[LDA] W2MnSe4Te2 (P3m1) (remark: not the ground state): magnetic moment = 0.11 μB per atom
[AM05] Sr2In2O5 (P4/mmm): formation energy = -2.06 eV per atom
[PET-OMAD-S (machine-learned potential)] ordered Sc0.5In0.5N (Pmmn, No. 59): volume = 11.8 Å³ per atom
[r2SCAN-L] GeI2Sr4Te (P2/m, No. 10), +1.5% uniaxial deformation along [100]: volume = 38.7 Å³ per atom
[r2SCAN] CaO6Sb2Sn (R3, No. 146), [1-100], [0001] shear strain component = +2.25% (remark: doubtful): static dielectric constant = 7.8
[HSE06] AgAuCa2Cu2Si4 (C222, No. 21): formation energy = -0.36 eV per atom
[r2SCAN] AuCsKP (P2_1/m, No. 11), P = 1 GPa (remark: doubtful): static dielectric constant = 11.4
[PBEsol] Ga2InN4Y (I-4, No. 82): elastic constant C13 = 132.7 GPa, elastic constant C33 = 162.5 GPa, elastic constant C44 = 82.00 GPa, Poisson's ratio (Hill average) = 0.347, longitudinal speed of sound in a polycrystal = 6.018 km/s, transverse speed of sound in a polycrystal = 2.916 km/s
[r2SCAN] NaCl-type OSr, -0.8% uniaxial deformation along [111]: static dielectric constant = 16.8; vs measured: unstrained OSr (cubic, Fm-3m): static permittivity 13.3
[HISS] CNRuTa (Amm2, No. 38): volume = 10.3 Å³ per atom
[HISS] As3In6P2Sb (P-4m2, No. 115): theoretical smallest direct gap = 0.841 eV, hole mass (harmonic mean over directions) = 0.143 m_e
[AM05] BaLaNi2Bi2 (P-3m1): density of states within about 0.2 eV of the Fermi level = 0.989 states/eV per atom